DFT results

At the derived from HSE06, and from the study of self-trapping (r2SCAN, with the carrier's self-interaction removed) level, K2ZnSe2 [Ibam] shows a calculated energy gap minus the level depth of the self-trapped hole polaron of 2.33 eV. At the derived from HSE06, and from the study of self-trapping (r2SCAN, with the carrier's self-interaction removed) level, Sr2As2O7 [P-1] shows a calculated energy gap minus the level depth of the self-trapped hole polaron of 3.13 eV.